Computed values

compound & space group & system & method & remark & substitution energy [eV] \\
\hline
Ta$_{2}$VO$_{6}$ & P4$_{2}$/mnm & Cu$_{V}$, 1 in 4 & DFT (PBEsol) & not the ground state & 2.0 \\
MgCd$_{3}$S$_{3}$Se & P1 & Cu$_{Cd}$ (next to 3 S and 1 Se), 1 in 12 & DFT-LDA & doubtful: it includes the strain energy of another functional's geometry & 1.4 \\
Pt$_{2}$Pd$_{4}$B & Fddd & In$_{Pd}$, 1 in 16 & r2SCAN meta-GGA & - & -1.2 \\
TaPd & P4/nmm & Y$_{Pd}$, 1 in 16 & r2SCAN meta-GGA & - & 2.5 \\
Pt5Ni3Cu8 & C2/m & Pd substituting for Pt (site 1 of 3), 1 in 15 & PET-OMat-S (machine-learned potential) & - & 0.2 \\
Sc$_{2}$MnRh$_{5}$B$_{2}$ & P4/mbm & Mn-site vanadium, 1 in 4 & DFT (PBEsol) & not the ground state & -0.5 \\
HfPt$_{2}$S$_{3}$Se$_{3}$ & - & As$_{S}$ (site 2 of 3) in a sheet, 1 in 9 & TM & doubtful: it includes the strain energy of another functional's geometry & 0.5 \\
YPd2Al & P63/mmc & Si substituting for Al, 1 in 8 & r²SCAN+rVV10 & - & 0.2 \\
K$_{2}$TlGaF$_{6}$ & R$\bar{3}$ & Br$_{F}$, 1 in 18 & DFT (PBEsol) & - & 2.2 \\
m-LaVO$_{4}$ & - & Ta$_{V}$, 1 in 4 & r²SCAN+D3(BJ)-ATM & - & -0.7 \\
InAlBP$_{3}$ & P3m1 & As$_{P}$ (next to 1 B), 1 in 27 & r²SCAN+SOC & - & 0.5 \\
Pt$_{3}$CuAl$_{2}$ & P4/mmm & Ag$_{Cu}$, 1 in 4 & HSE06 hybrid DFT & - & 0.4 \\
RuSeTe & P2$_{1}$/c & Bi$_{Te}$, 1 in 8 & DFT (PBEsol) & - & 0.9 \\
In3N2P & Cmc21 & Mg substituting for In (site 3 of 3), 1 in 12 & DFT (PBEsol) & - & -0.7 \\
In$_{8}$P$_{5}$As$_{3}$ & P3m1 & S$_{P}$ (site 5 of 5), 1 in 15 & DFT (PBEsol) & doubtful & -0.2 \\
ZrTiSe$_{3}$Te & P3m1 & Nb$_{Ti}$, 1 in 4 & DFT-LDA & doubtful: it includes the strain energy of another functional's geometry & 0.9 \\
Cs$_{3}$BP$_{2}$ & C2/c & Se$_{P}$, 1 in 8 & r2SCAN meta-GGA & - & 0.3 \\
Sr$_{5}$RhAg$_{2}$ & P$\bar{1}$ & Pt$_{Rh}$, 1 in 4 & HSE06 hybrid DFT & - & -1.3 \\
In$_{4}$Ga$_{2}$PAs$_{5}$ & C2 & Ti$_{In}$ (next to 3 As and 1 P), 1 in 12 & r2SCAN meta-GGA & - & 0.0 \\
PdNiZn$_{5}$ & P4/mmm & Pt$_{Ni}$, 1 in 4 & HSE06 hybrid DFT & doubtful & -1.1 \\
cubic BaSi$_{2}$ & - & Er$_{Ba}$, 1 in 8 & PET-OMat-S (machine-learned potential) & - & 0.3 \\
orthorhombic MgSiN$_{2}$ & Pna2$_{1}$ & Na$_{Mg}$, 1 in 8 & TPSS & doubtful: it includes the strain energy of another functional's geometry & 3.5 \\
Zr2WMo3 & R-3m & Nb substituting for W, 1 in 4 & DFT-LDA & doubtful: it includes the strain energy of another functional's geometry & 0.2 \\
La$_{3}$GeS$_{2}$ & P$\bar{3}$m1 & Si$_{Ge}$, 1 in 4 & r2SCAN meta-GGA & - & 0.5 \\
C15 NbCo$_{2}$ & Fd$\bar{3}$m & Lu$_{Nb}$, 1 in 8 & HSE06 hybrid DFT & doubtful: the cells may be in different spin or electronic states, so their differences needn't come from the stated change & -10.9 \\
GdAg$_{2}$ & I4/mmm & Zr$_{Gd}$, 1 in 9 & MACE-MPA-0 (machine-learned potential) & - & 0.9 \\
LaTaO4 & Cmc21 & Sb substituting for Ta, 1 in 4 & r²SCAN+D3(BJ)-ATM & - & 5.5 \\
NbWMn4 & F-43m & Ti substituting for W, 1 in 4 & PET-OMat-S (machine-learned potential) & - & -0.6 \\
Ti$_{3}$Pd$_{5}$ & P4/mmm & W$_{Pd}$ (next to 5 Pd and 5 Ti), 1 in 20 & r2SCAN meta-GGA & - & 3.0 \\
Nb$_{3}$Au$_{2}$ & I4/mmm & La$_{Nb}$ (next to 5 Au and 9 Nb), 1 in 15 & r²SCAN+SOC & - & 1.3 \\
AgP2VS6 & - & Sb substituting for P in a sheet, 1 in 4 & DFT-LDA & not the ground state; doubtful: it includes the strain energy of another functional's geometry & 1.5 \\
γ-CuTi-type TiAg & - & W$_{Ti}$, 1 in 16 & MS-PBEl & doubtful: it includes the strain energy of another functional's geometry & 1.2 \\